BaCaHf2O6 (P4/mmm) | HSE06@PBE | calculated bandgap energy: 5.45 eV